When the P atom at the [1-210]-axis symmetric tilt grain boundary on the (10-12) plane of hcp Ru (interstitial site of lowest energy, 1 impurity atom per 0.69 nm²) is calculated with DFT-r2SCAN (remark: this method missed its lab check), the segregation energy relative to a substitutional site in bulk Ru (negative = favorable segregation) is 0.03 eV.